Simulation summary

ordered Mg₀.₂₅Zn₀.₂₅Cd₀.₅Te₀.₂₅Se₀.₇₅ in Cm, #8; PBEsol+D3(BJ) (remark: doubtful: it includes the strain energy of another functional's geometry); formation energy: -0.56 eV/atom
ordered HfTiGe₀.₅Si₀.₅ in P4mm, #99; GGA-PBEsol; formation energy: -0.77 eV/atom
Hf₂SnS₂Se₄ in P3m1, #156, -2% uniaxial strain along [11-20]; rVV10; energy relative to the unstrained cell: 3.470 meV/atom; uniaxial stress, positive in tension: -2.245 GPa
Ru₃AlNi₂ in P3m1, #156; r2SCAN meta-GGA; bulk modulus: 248 GPa
ordered WTiS₃.₅Se₀.₅ in P3m1, #156, +3% biaxial strain in the (0001) plane; r2SCAN+SOC; density of states within about 0.4 eV of the Fermi level: 0.307 states/eV per atom
Cd₃SSeTe in Cm, #8; SevenNet-0 (machine-learned potential); bulk modulus: 41 GPa
MgY₂Te₄ in R3̄m, #166; rVV10; elastic constant C13: 16.23 GPa; elastic constant C33: 49.09 GPa; elastic constant C44: 12.59 GPa; Poisson's ratio (Hill average): 0.265
Cu₂SnTe₃ in Imm2, #44, -0.8% biaxial strain in the (001) plane; GGA-PBEsol; volume: 27.8 Å³/atom